DFT results

Q: What does r²SCAN+rVV10 with HSE06 band edges give for Hf$_5$Si$_3$(10$\bar{1}$0) (P6$_3$/mcm) on top of PdS$_2$(001) (Pbca) (remark: this method failed a lab check: a barrier's change between two metals on one substrate)?
A: The n-type Schottky barrier is 0.44 eV and the p-type Schottky barrier is 0.47 eV.

Q: What does r²SCAN+rVV10 give for a film of SrMg$_2$Sb$_2$(10$\bar{1}$1) (P$\bar{3}$m1) on Bi$_2$O$_3$(010) (P2$_1$/c)?
A: The work of separation per unit area is 0.72 J m-2, the d$_{min}$ (film–substrate) is 1.91 Å and the interface dipole is 0.22 eV.

Q: What does r²SCAN+rVV10 give for Os(0001) bonded to CaF$_2$(110) (fluorite structure) (remark: this method failed a lab check: a work of adhesion's change between two substrates)?
A: The interface separation energy is 0.56 J m-2, the work of adhesion (capped at twice the metal surface energy) is 0.56 J m-2 and the Young–Dupré contact angle is 148 deg.

Task: estimate the r²SCAN+rVV10 with HSE06 band edges result for BaMoO$_3$(111) (Pm$\bar{3}$m) on top of Li$_2$PdO$_2$(011) (Immm) (remark: this method failed a lab check: a barrier's change between two metals on one substrate).
Answer: n-type Schottky barrier 1.12 eV and p-type Schottky barrier 2.13 eV

Q: What does r²SCAN+rVV10 give for a film of ZrN(100) (Fm$\bar{3}$m) on ZnO(10$\bar{1}$0) (P6$_3$mc)?
A: The d$_{min}$ (film–substrate) is 2.04 Å and the interface dipole is -2.29 eV.

Q: What does a dielectric-dependent hybrid+SOC give for the La$_{0.5}$Bi$_{0.5}$ScO$_3$/AgNbO$_3$ heterojunction grown on GdScO$_3$(001)?
A: The E$_v$(La$_{0.5}$Bi$_{0.5}$ScO$_3$) - E$_v$(AgNbO$_3$) is 0.065 eV, the theoretical bandgap of La$_{0.5}$Bi$_{0.5}$ScO$_3$ is 3.787 eV and the theoretical bandgap of AgNbO$_3$ is 2.268 eV.

Task: estimate the HSE06+SOC result for the InAsP (P content 56.25%)/In$_{0.3125}$Ga$_{0.6875}$As$_{0.4375}$Sb$_{0.5625}$ heterojunction grown on InAs$_{0.4375}$P$_{0.5625}$(001).
Answer: E$_c$(In$_{0.3125}$Ga$_{0.6875}$As$_{0.4375}$Sb$_{0.5625}$) - E$_c$(InAs$_{0.4375}$P$_{0.5625}$) 0.213 eV, E$_v$(InAs$_{0.4375}$P$_{0.5625}$) - E$_v$(In$_{0.3125}$Ga$_{0.6875}$As$_{0.4375}$Sb$_{0.5625}$) -0.682 eV, theoretical bandgap of InAs$_{0.4375}$P$_{0.5625}$ 0.876 eV and theoretical bandgap of In$_{0.3125}$Ga$_{0.6875}$As$_{0.4375}$Sb$_{0.5625}$ 0.407 eV

Q: What does r²SCAN+rVV10 give for a film of Ti$_3$Se$_4$(10$\bar{1}$0) (P6$_3$/m) on ScAl$_3$(110) (Pm$\bar{3}$m)?
A: The work of separation per unit area is 1.66 J m-2, the d$_{min}$ (film–substrate) is 2.54 Å and the work function of Ti$_3$Se$_4$ minus that of ScAl$_3$ is 0.09 eV.

Task: estimate the r²SCAN+rVV10 result for W(110) bonded to IrSi(010) (MnP structure).
Answer: interface separation energy 4.89 J m-2, work of adhesion (capped at twice the metal surface energy) 4.89 J m-2, Young–Dupré contact angle 76 deg and equilibrium interfacial distance d$_0$ 2.03 Å

Task: estimate the r²SCAN+rVV10 result for a film of Ti(0001) (P6$_3$/mmc) on InSe(0001) (P$\bar{6}$m2) (remark: this method failed a lab check: work of separation).
Answer: work of separation per unit area 2.24 J m-2

Task: estimate the r²SCAN+rVV10 result for a film of AlAs(110) (F$\bar{4}$3m) on ZnSnAs$_2$(110) (I$\bar{4}$2d).
Answer: work of separation per unit interface area 1.73 J m-2, closest approach of atoms across the junction 2.45 Å and interface dipole 0.00 eV

Task: estimate the r²SCAN+rVV10 result for a film of NdPt$_2$(100) (Fd$\bar{3}$m) on TmAu(100) (Pm$\bar{3}$m).
Answer: work of separation per unit area 3.19 J m-2, d$_{min}$ (film–substrate) 2.60 Å and work function of NdPt$_2$ minus that of TmAu 0.63 eV

Task: estimate the r²SCAN+rVV10 result for a film of NiSi(001) (Pnma) on YN(100) (Fm$\bar{3}$m).
Answer: d$_{min}$ (film–substrate) 1.82 Å and interface dipole 1.75 eV

Task: estimate the r²SCAN+rVV10 with HSE06 band edges result for ScAl$_3$N$_4$(010) (Cm) [wurtzite (11-20)] with a Bi$_2$MoO$_6$(120) (Pca2$_1$) overlayer.
Answer: E$_v$(Bi$_2$MoO$_6$) - E$_v$(ScAl$_3$N$_4$) -1.44 eV and E$_c$(Bi$_2$MoO$_6$) - E$_c$(ScAl$_3$N$_4$) -3.44 eV

Task: estimate the r²SCAN+rVV10 result for a film of TiSi$_2$(001) (Fddd) on CaGa$_2$As$_2$(10$\bar{1}$4) (R$\bar{3}$m).
Answer: d$_{min}$ (film–substrate) 2.48 Å and interface dipole 0.21 eV

Task: estimate the DFT-r2SCAN result for Ni3In on amorphous ZrO2 (remark: a learned potential made the glass).
Answer: Φ$_m$ of the separated electrode 4.184 eV and work per unit area to separate the interface without relaxation 0.916 J m-2